Computed values

With ωB97M-V//ωB97X-D3(BJ), we obtain for the fragmentation of gaseous In(SiH3)3 into In(SiH3)2 and SiH3⁻ upon electron capture (remark: not checked against measurements) a thermodynamic threshold (T = 0 K) of 1.19 eV. Calculations on the reaction CBr3I(g) + e⁻ → CBr2I⁻(g) + Br(g) with PBE0-D3(BJ)//ωB97X-D3(BJ) (remark: not checked against measurements) yield a thermodynamic threshold (T = 0 K) of -0.08 eV. Calculations on the gas-phase dissociative electron attachment e⁻ + IrMeCl → IrMe + Cl⁻ with r²SCAN-D4//ωB97X-D3(BJ) (remark: not checked against measurements; a ground state's spin is unsure) yield a thermodynamic threshold (T = 0 K) of -0.11 eV. With ωB97M-V//ωB97X-D3(BJ), we obtain for the gas-phase dissociative ionization e⁻ + SnCl2(NCMe) → SnCl2⁺ + MeCN + 2 e⁻ (NCMe: acetonitrile) (remark: not checked against measurements) a thermodynamic threshold (T = 0 K) of 10.57 eV. With PBE0-D3(BJ)//ωB97X-D3(BJ), we obtain for the gas-phase ion-pair formation e⁻ + ZnH(OtBu) → ZnH⁻ + OtBu⁺ (rearranged) + e⁻ (remark: not checked against measurements) a thermodynamic threshold (T = 0 K) of 8.76 eV. Calculations on the gas-phase dissociative ionization e⁻ + SbH2Me → SbH2⁺ + CH3 + 2 e⁻ with ωB97M-V//ωB97X-D3(BJ) (remark: not checked against measurements) yield a thermodynamic threshold (T = 0 K) of 11.02 eV. Calculations on the gas-phase ion-pair formation e⁻ + V(O)H2 → V(O)H⁺ + H⁻ + e⁻ with ωB97M-V//ωB97X-D3(BJ) (remark: not checked against measurements) yield a thermodynamic threshold (T = 0 K) of 9.84 eV. Calculations on the gas-phase dissociative ionization e⁻ + TiCl(NH2)2 → Ti(NH2)2 + Cl⁺ + 2 e⁻ with B2GP-PLYP-D3(BJ)//ωB97X-D3(BJ) (remark: not checked against measurements) yield a thermodynamic threshold (T = 0 K) of 17.95 eV. With ωB97M-V//ωB97X-D3(BJ), we obtain for the gas-phase dissociative electron attachment e⁻ + FeO2 → FeO + O⁻ (remark: not checked against measurements; unsure, as CCSD(T) disagrees; a ground state's spin is unsure) a thermodynamic threshold (T = 0 K) of 2.14 eV. Calculations on the gas-phase ion-pair formation e⁻ + MoClBr2 → MoClBr⁺ + Br⁻ + e⁻ with CCSD(T)//ωB97X-D3(BJ) (remark: not checked against measurements) yield a thermodynamic threshold (T = 0 K) of 8.55 eV. With B2GP-PLYP-D3(BJ)//ωB97X-D3(BJ), we obtain for the gas-phase dissociative ionization e⁻ + CFClI2 → CFClI + I⁺ + 2 e⁻ (remark: this method's mean absolute error is over its lab check's limit) a thermodynamic threshold (T = 0 K) of 12.08 eV. With PBE0-D3(BJ)//ωB97X-D3(BJ), we obtain for the gas-phase dissociative ionization e⁻ + MoCp2Me2 → MoCp2Me⁺ + CH3 + 2 e⁻ (remark: not checked against measurements; a ground state's spin is unsure) a thermodynamic threshold (T = 0 K) of 7.55 eV. With r²SCAN-D4//ωB97X-D3(BJ), we obtain for the gas-phase dissociative electron attachment e⁻ + ZnMe(NEt2) → Zn(NEt2)⁻ + CH3 (remark: not checked against measurements) a thermodynamic threshold (T = 0 K) of 1.80 eV. With r²SCAN-D4//ωB97X-D3(BJ), we obtain for the gas-phase dissociative electron attachment e⁻ + MeNHNH2 → NH2NHCH2 + H⁻ (parent molecule: methylhydrazine) (remark: not checked against measurements) a thermodynamic threshold (T = 0 K) of 3.03 eV. With ωB97M-V//ωB97X-D3(BJ), we obtain for the gas-phase dissociative electron attachment e⁻ + SH(NMe2) → SH + NMe2⁻ (remark: not checked against measurements) a thermodynamic threshold (T = 0 K) of 2.07 eV. Calculations on the gas-phase dissociative electron attachment e⁻ + MgCpH → MgH + Cp⁻ with ωB97M-V//ωB97X-D3(BJ) (remark: not checked against measurements) yield a thermodynamic threshold (T = 0 K) of 1.93 eV.